Computed values

At the BEEF-vdW level, a Cu substitutional on Mn (Cu_Mn) in orthorhombic MnAl6 (1 of 4 replaced) shows a density of states within about 0.4 eV of the Fermi energy of 0.366 states/eV per atom.

According to LDA, an In substitutional on Al (In_Al) in tetragonal MoCuAl4 (I4/mmm, #139) (1 of 16 replaced) has a density of states within about 0.4 eV of the Fermi energy of 0.186 states/eV per atom.

At the PBEsol level, a Co substitutional on Pd (Co_Pd) in cubic PdZn7 (Fm-3m, #225) (1 of 4 replaced) (remark: doubtful) shows a density of states within about 0.4 eV of the Fermi energy of 0.254 states/eV per atom.

According to HSE06, an O substitutional on N (O_N) in hexagonal Zr4GaPN2 (P-6m2, #187) (1 of 8 replaced) has a density of states within about 0.4 eV of the Fermi energy of 0.268 states/eV per atom.

According to HSE06, a P substitutional on O (P_O) (site 2 of 2) in 6H-BaRuO3 (P6_3/mmc, #194) (1 of 18 replaced) has a density of states within about 0.4 eV of the Fermi energy of 0.335 states/eV per atom.

According to r²SCAN+rVV10, the neutral C interstitial (C_i) in monoclinic HfZrCoSi2 (C2/m, #12) (30 atoms per supercell) has a density of states within about 0.4 eV of the Fermi energy of 0.511 states/eV per atom.

According to HSEsol, the neutral N interstitial (N_i) in cubic V2Pd (Fd-3m, #227) (24 atoms per supercell) has a density of states within about 0.4 eV of the Fermi energy of 0.616 states/eV per atom.

According to HSE06, neutral W on the Ti site (W_Ti) in orthorhombic TiWB2 (Amm2, #38) (28 atoms per supercell) has a density of states within about 0.4 eV of the Fermi energy of 0.218 states/eV per atom.